Simulation summary

Calculations on tetradymite-type Bi2Te2Se [R-3m] with r2SCAN+rVV10 yield a volume per atom of 33 Å^3/atom.
With r²SCAN, we obtain for Ta2CuGa3 [P63/mmc] a volume per atom of 15 Å^3/atom.
Calculations on K2AgAu [Cmcm] with r²SCAN yield a volume per atom of 30 Å^3/atom.
With r²SCAN, we obtain for SmCuIn2 [Cmcm] a volume per atom of 22 Å^3/atom.
Calculations on Ba6Rh2Ag [P-31m] with r²SCAN yield a volume per atom of 45 Å^3/atom.
Calculations on LuCuAsO [P4/nmm] with r²SCAN yield a volume per atom of 16 Å^3/atom.
Calculations on Nb2AlC MAX phase with r²SCAN yield a volume per atom of 15 Å^3/atom.
With r2SCAN+rVV10, we obtain for CaBi [P63/mmc] a volume per atom of 34 Å^3/atom.
With r2SCAN+rVV10, we obtain for MgSn2As2 [R-3m] a volume per atom of 24 Å^3/atom.
Calculations on Pb2HgO2Cl2 [C2/m] with HSEsol yield a volume per atom of 22 Å^3/atom.
Calculations on Ca3Si9B36C [R3m] with r²SCAN yield a volume per atom of 10 Å^3/atom.
Calculations on Ca2Co4Ge3P [P4mm] with GGA-PBEsol yield a volume per atom of 15 Å^3/atom.
Calculations on Y3CuGeSe7 [P63] with r²SCAN yield a volume per atom of 24 Å^3/atom.
With HSE06+D3, we obtain for BeGeP2 [I-42d] a volume per atom of 17 Å^3/atom.
With HSE, we obtain for Dy2TeSe2 [Immm] a volume per atom of 32 Å^3/atom.
Calculations on AlSiP [R3m] with HSE yield a volume per atom of 20 Å^3/atom.